First-principles data

Q: What does r²SCAN ΔSCF on r²SCAN+rVV10 geometries give for a surface N atom (bonded to 2 Al, and to Ta of the adsorbate; 0.3 Å above the adsorbate-free surface's top heavy atom) beside reacted TaCl5 (split into Cl4Ta (on Al and N) and Cl (on Al)) on clean AlN(10-10) surface (1.08 nm⁻² coverage) (remark: its lab check passed, but had no case like this; other products may be lower)?
A: The N 1s binding energy (referenced to the vacuum level of the adsorbate-free surface, calibrated to one measured line) is 401.73 eV, the N 1s BE shift from the substrate signal is 0.62 eV, the N 1s initial-state shift vs. the substrate line is 1.06 eV and the N 1s final-state shift vs. the substrate line is -0.44 eV.

Q: What does r²SCAN+rVV10 + spin-orbit coupling give for Sb-for-Se substitution in a freestanding 1T-phase ZrSe2 monolayer (remark: such values missed their lab check)?
A: The (+2/+1) defect level above the top of the valence band is -0.07 eV, the (+2/+1) defect level below the bottom of the conduction band is 0.76 eV, the ε(+2/+1) − E_vac is -5.91 eV, the (+1/0) defect level above the top of the valence band is 0.15 eV, the (+1/0) defect level below the bottom of the conduction band is 0.54 eV and the ε(+1/0) − E_vac is -5.69 eV.